With r²SCAN, we obtain for β-GaNi a ρph(300 K) along the best-conducting direction (r2SCAN) of 10.36 micro-ohm cm, a ρ_max/ρ_min over crystal directions in r2SCAN of 1, a Ziman resistivity ρe-ph at T = 77 K (r²SCAN) of 1.95 micro-ohm cm, a r2SCAN phonon-limited TCR at 300 K of 0.35 % per K, an electron transport lifetime τtr at 300 K (Drude model, r2SCAN) of 8.6 fs and an unscreened plasma frequency ωp from the r²SCAN functional of 7.39 eV.

Calculations on Y3InN (space group Pm-3m) with r²SCAN yield a ρph(300 K) along the best-conducting direction (r2SCAN) of 25.13 micro-ohm cm, a ρ_max/ρ_min over crystal directions in r2SCAN of 1, a Ziman resistivity ρe-ph at T = 77 K (r²SCAN) of 3.23 micro-ohm cm, a r2SCAN phonon-limited TCR at 300 K of 0.388 % per K, an electron transport lifetime τtr at 300 K (Drude model, r2SCAN) of 19.7 fs and an unscreened plasma frequency ωp from the r²SCAN functional of 3.14 eV.

With r²SCAN, we obtain for LiNiZnSi (space group F-43m) a ρph(300 K) along the best-conducting direction (r2SCAN) of 8.05 micro-ohm cm, a ρ_max/ρ_min over crystal directions in r2SCAN of 1, a Ziman resistivity ρe-ph at T = 77 K (r²SCAN) of 1.13 micro-ohm cm, a r2SCAN phonon-limited TCR at 300 K of 0.38 % per K, an electron transport lifetime τtr at 300 K (Drude model, r2SCAN) of 12.5 fs and an unscreened plasma frequency ωp from the r²SCAN functional of 6.96 eV.

Calculations on YLaCF (space group P-3m1, No. 164) with r²SCAN yield a ρph(300 K) along the best-conducting direction (r2SCAN) of 151.09 micro-ohm cm, a ρ_max/ρ_min over crystal directions in r2SCAN of 3.98, a Ziman resistivity ρe-ph at T = 77 K (r²SCAN) of 29.89 micro-ohm cm, a r2SCAN phonon-limited TCR at 300 K of 0.383 % per K, an electron transport lifetime τtr at 300 K (Drude model, r2SCAN) of 9.5 fs and an unscreened plasma frequency ωp from the r²SCAN functional of 1.60 eV.

Calculations on ZnCu3Pd4 (space group Im-3m, No. 229) with r²SCAN yield a ρph(300 K) along the best-conducting direction (r2SCAN) of 2.79 micro-ohm cm, a ρ_max/ρ_min over crystal directions in r2SCAN of 1, a Ziman resistivity ρe-ph at T = 77 K (r²SCAN) of 0.47 micro-ohm cm, a r2SCAN phonon-limited TCR at 300 K of 0.358 % per K, an electron transport lifetime τtr at 300 K (Drude model, r2SCAN) of 61.9 fs and an unscreened plasma frequency ωp from the r²SCAN functional of 5.33 eV.

Calculations on LaCoGe3 (space group I4mm) with r²SCAN yield a ρph(300 K) along the best-conducting direction (r2SCAN) of 23.74 micro-ohm cm, a ρ_max/ρ_min over crystal directions in r2SCAN of 1.18, a Ziman resistivity ρe-ph at T = 77 K (r²SCAN) of 3.99 micro-ohm cm, a r2SCAN phonon-limited TCR at 300 K of 0.36 % per K, a τ_Drude(300 K) of 15.3 fs and an unscreened plasma frequency ωp from the r²SCAN functional of 3.49 eV.

With r²SCAN, we obtain for D022 TaAl3 (space group I4/mmm) a ρph(300 K) along the best-conducting direction (r2SCAN) of 23.06 micro-ohm cm, a ρ_max/ρ_min over crystal directions in r2SCAN of 1.05, a Ziman resistivity ρe-ph at T = 77 K (r²SCAN) of 1.92 micro-ohm cm, a relative temperature coefficient of the electron-phonon resistivity, d(ln ρ)/dT, at 300 K of 0.42 % per K, an electron transport lifetime τtr at 300 K (Drude model, r2SCAN) of 55.9 fs and an unscreened plasma frequency ωp from the r²SCAN functional of 1.93 eV.

With r²SCAN, we obtain for VSiB (space group Cmcm, No. 63) a ρph(300 K) along the best-conducting direction (r2SCAN) of 9.24 micro-ohm cm, a ρ_max/ρ_min over crystal directions in r2SCAN of 2.05, an electron-phonon resistivity at 77 K in the Ziman approximation of 0.49 micro-ohm cm, a r2SCAN phonon-limited TCR at 300 K of 0.492 % per K, an electron transport lifetime τtr at 300 K (Drude model, r2SCAN) of 40.2 fs and an unscreened plasma frequency ωp from the r²SCAN functional of 3.10 eV.

Calculations on Al2ZnHf (space group P3121, No. 152) with r²SCAN yield a ρph(300 K) along the best-conducting direction (r2SCAN) of 7.78 micro-ohm cm, a ρ_max/ρ_min over crystal directions in r2SCAN of 1, a Ziman resistivity ρe-ph at T = 77 K (r²SCAN) of 0.97 micro-ohm cm, a r2SCAN phonon-limited TCR at 300 K of 0.383 % per K, an electron transport lifetime τtr at 300 K (Drude model, r2SCAN) of 22.6 fs and an unscreened plasma frequency ωp from the r²SCAN functional of 5.27 eV.

With r²SCAN, we obtain for Cu2YSi2 (space group I4/mmm, No. 139) a ρph(300 K) along the best-conducting direction (r2SCAN) of 9.26 micro-ohm cm, a ρ_max/ρ_min over crystal directions in r2SCAN of 1.07, an electron-phonon resistivity at 77 K in the Ziman approximation of 1.22 micro-ohm cm, a r2SCAN phonon-limited TCR at 300 K of 0.388 % per K, an electron transport lifetime τtr at 300 K (Drude model, r2SCAN) of 19.4 fs and an unscreened plasma frequency ωp from the r²SCAN functional of 5.10 eV.

Calculations on ScHoB4 (space group Pmmm, No. 47) with r²SCAN yield a ρph(300 K) along the best-conducting direction (r2SCAN) of 12.57 micro-ohm cm, a ρ_max/ρ_min over crystal directions in r2SCAN of 1.19, a Ziman resistivity ρe-ph at T = 77 K (r²SCAN) of 0.81 micro-ohm cm, a relative temperature coefficient of the electron-phonon resistivity, d(ln ρ)/dT, at 300 K of 0.506 % per K, an electron transport lifetime τtr at 300 K (Drude model, r2SCAN) of 14.1 fs and an unscreened plasma frequency ωp from the r²SCAN functional of 5.03 eV.

With r²SCAN, we obtain for L12 Al3Zr a ρph(300 K) along the best-conducting direction (r2SCAN) of 9.93 micro-ohm cm, a ρ_max/ρ_min over crystal directions in r2SCAN of 1, a Ziman resistivity ρe-ph at T = 77 K (r²SCAN) of 1.02 micro-ohm cm, a r2SCAN phonon-limited TCR at 300 K of 0.39 % per K, an electron transport lifetime τtr at 300 K (Drude model, r2SCAN) of 10.6 fs and an unscreened plasma frequency ωp from the r²SCAN functional of 6.81 eV.

With r²SCAN, we obtain for In2AuCa (space group Cmcm, No. 63) a ρph(300 K) along the best-conducting direction (r2SCAN) of 13.36 micro-ohm cm, a ρ_max/ρ_min over crystal directions in r2SCAN of 1.39, a Ziman resistivity ρe-ph at T = 77 K (r²SCAN) of 3.08 micro-ohm cm, a r2SCAN phonon-limited TCR at 300 K of 0.346 % per K, an electron transport lifetime τtr at 300 K (Drude model, r2SCAN) of 15.4 fs and an unscreened plasma frequency ωp from the r²SCAN functional of 4.58 eV.

With r²SCAN, we obtain for PtRhMg2 (space group Fm-3m, No. 225) a ρph(300 K) along the best-conducting direction (r2SCAN) of 3.65 micro-ohm cm, a ρ_max/ρ_min over crystal directions in r2SCAN of 1, a Ziman resistivity ρe-ph at T = 77 K (r²SCAN) of 0.63 micro-ohm cm, a r2SCAN phonon-limited TCR at 300 K of 0.36 % per K, an electron transport lifetime τtr at 300 K (Drude model, r2SCAN) of 33.5 fs and an unscreened plasma frequency ωp from the r²SCAN functional of 6.33 eV.

Calculations on IrBaGe3 (space group I4mm, No. 107) with r²SCAN yield a ρph(300 K) along the best-conducting direction (r2SCAN) of 23.02 micro-ohm cm.

With r²SCAN, we obtain for PdLi (space group P-6m2, No. 187) a ρph(300 K) along the best-conducting direction (r2SCAN) of 2.24 micro-ohm cm, a ρ_max/ρ_min over crystal directions in r2SCAN of 4.23, a Ziman resistivity ρe-ph at T = 77 K (r²SCAN) of 0.47 micro-ohm cm, a r2SCAN phonon-limited TCR at 300 K of 0.37 % per K, an electron transport lifetime τtr at 300 K (Drude model, r2SCAN) of 41.5 fs and an unscreened plasma frequency ωp from the r²SCAN functional of 6.26 eV.